Calculated properties

optB88-vdW predicts that tetragonal Ga2AlSb3 (space group I-4m2, #119) (+2.25% shear strain between [110] and [001]) has a theoretical band gap of 0.00 eV.

DFT (PBEsol) predicts that orthorhombic TaMoGeSi3 (space group Amm2, #38) (+1.5% biaxial strain in the (001) plane, other dimensions held) has a theoretical band gap of 0.00 eV.

DFT (PBE) gives CuZnS2 (space group P3m1) (+2% biaxial strain in the (0001) plane) a theoretical band gap of 0.00 eV.

PW91 gives cinnabar-type HgTe a theoretical band gap of 0.38 eV. Experiment gives HgTe (phase not stated) a band gap of 0.0 eV (zero-gap material).

DFT (r2SCAN) predicts that TiNbCuAl5 (space group P4/mmm) has a theoretical band gap of 0.00 eV.

DFT (r2SCAN) predicts that Mo2CuAl (space group P4/mmm) has a theoretical band gap of 0.00 eV.

PBE0 gives rhombohedral ScInAl2O6 (space group R3, #146) a theoretical band gap of 6.22 eV.

HSE06@PBE gives monoclinic Sn2SiS4 (space group P21/c, #14) (+3% uniaxial strain along [010]) a theoretical band gap of 2.58 eV. Measurements on unstrained Sn2SiS4 (monoclinic, P21/c) find a band gap of 2.0 eV.

BLYP gives NiWO4 (space group P2/c) a theoretical band gap of 0.54 eV. In the lab, NiWO4 (P2/c) shows a band gap of 2.97 eV (wolframite).

GLLB-SC gives tetragonal In2GaAlN4 (space group I-4, #82) (+4.5% shear strain between [100] and [001]) a theoretical band gap of 1.83 eV.

DFT (PBEsol) predicts that cubic Au8S (space group F-43m, #216) (at 4 GPa) has a theoretical band gap of 0.00 eV.

SCAN gives orthorhombic LaLuNi2O6 (space group Imm2, #44) (spins ferromagnetic) a theoretical band gap of 0.00 eV.

HSE06@PBE gives GaAl2As3 (space group Cm) (Cm order with 39% unlike pairs) a theoretical band gap of 2.05 eV.

DFT (PBE) predicts that alpha-WSi2 has a theoretical band gap of 0.00 eV. Experiment gives WSi2 (hexagonal, P6222) a band gap of 0.4 eV (film, thermal gap from intrinsic region above 800 K, metastable phase, sheet resistivity vs temperature).

vdW-DF predicts that monoclinic Pb2Zn2Se3Te (space group Pm, #6) (on the lattice of Cd2Zn2Se3Te) has a theoretical band gap of 0.35 eV.

HSE06@PBE predicts that K2CaC2O6 (space group R-3m) (+3% biaxial strain in the (0001) plane) has a theoretical band gap of 6.35 eV.